Simulation summary

Task: estimate the r2SCAN result for Hf7ZrC8 (Fm-3m).
Answer: density ρ 11.87 g/cm3, E_hull (compound itself excluded from the hull) 1 meV atom⁻¹, E_coh 8.02 eV/atom and N(E_F) 0.12 per eV per atom

Q: What does r2SCAN+rVV10 give for tetragonal SnSF₂ (P4/nmm)?
A: The density ρ is 3.90 g/cm3, the E_hull (compound itself excluded from the hull) is 73 meV atom⁻¹ and the E_coh is 3.90 eV/atom.

Task: estimate the LDA result for hexagonal PaPt₂Sn (P6₃/mmc).
Answer: density ρ 15.58 g/cm3, E_hull (compound itself excluded from the hull) 30 meV atom⁻¹ and N(E_F) 1.18 per eV per atom

Q: What does r2SCAN give for Li2BeC3 (Pmma)?
A: The density ρ is 2.10 g/cm3, the E_hull (compound itself excluded from the hull) is 186 meV atom⁻¹, the E_coh is 4.91 eV/atom and the N(E_F) is 0.28 per eV per atom.

Task: estimate the r2SCAN+rVV10 result for rhombohedral Y₂Cu₃As₄ (R-3m).
Answer: density ρ 6.26 g/cm3, E_hull (compound itself excluded from the hull) 233 meV atom⁻¹, E_coh 4.32 eV/atom and N(E_F) 0.36 per eV per atom

Q: What does PBEsol give for orthorhombic Ti₅VCrBi (Pmm2)?
A: The density ρ is 7.09 g/cm3, the E_hull (compound itself excluded from the hull) is 153 meV atom⁻¹ and the N(E_F) is 1.48 per eV per atom.

Task: estimate the r2SCAN+rVV10 result for triclinic Ti₂VMoTe₅ (P-1).
Answer: density ρ 6.81 g/cm3, E_hull (compound itself excluded from the hull) 136 meV atom⁻¹, E_coh 4.26 eV/atom and N(E_F) 0.21 per eV per atom

Task: estimate the r2SCAN result for Y3N (P-3m1).
Answer: density ρ 4.85 g/cm3, E_hull (compound itself excluded from the hull) 101 meV atom⁻¹, E_coh 5.17 eV/atom and N(E_F) 0.62 per eV per atom

Task: estimate the r2SCAN+U result for orthorhombic Cu₈GeSi₃O₁₆ (C222).
Answer: density ρ 5.30 g/cm3 and E_hull (compound itself excluded from the hull) 44 meV atom⁻¹

Q: What does r2SCAN+rVV10 give for α-TeO₂ (P4₁2₁2)?
A: The density ρ is 6.06 g/cm3, the E_hull (compound itself excluded from the hull) is -64 meV atom⁻¹ and the E_coh is 3.85 eV/atom.
Measurements on TeO2 (P41212) find a density of 6 g/cm³ (paratellurite, 293 K) and a cohesive energy of 3.57 eV per atom (heats of formation).

Task: estimate the r2SCAN+rVV10 result for V2MoSe6 (P63/mmc).
Answer: density ρ 6.01 g/cm3, E_hull (compound itself excluded from the hull) 14 meV atom⁻¹, E_coh 4.37 eV/atom and N(E_F) 0.30 per eV per atom

Q: What does r2SCAN give for hexagonal Hf₃Fe₃Ga₂Si (P-62m)?
A: The density ρ is 10.41 g/cm3, the E_hull (compound itself excluded from the hull) is 47 meV atom⁻¹, the E_coh is 5.28 eV/atom and the N(E_F) is 0.55 per eV per atom.